{"formula": "Pt2Si", "sg": "I4/mmm, tetragonal", "case": "silicon self-interstitial", "xc": "r2SCAN", "remark": "not checked against measurements; the path runs obliquely to this direction", "activation volume of migration in the basal plane [Å^3]": 5.1, "magnitude of the imaginary frequency at the saddle point for basal-plane migration [THz]": 2.5}